Calculations on Ir1 Rh6 V2 [C2/m, monoclinic] with r2SCAN yield a magnitude of the Ir quadrupole coupling constant of 202 MHz and a maximum iridium nuclear quadrupole resonance (NQR) frequency of 101 MHz.

Calculations on NiAuIn2 [Imm2] with r2SCAN yield a principal component of the electric field gradient at the gold site of 12.7 ×10²¹ V/m² and an EFG asymmetry (Au) of 0.92.

Calculations on conduction-band electrons in Ba3 Ca1 Ge2 [Ibam, orthorhombic] with HSE06 + spin-orbit coupling yield a max. power factor/τ (T = 300 K) of 6.8 ×10¹⁰ W/(m K² s).

With r2SCAN, we obtain for Li2IrO3 (lithium iridate) [P-1, triclinic] a conduction-band effective mass of 5.90 m_e.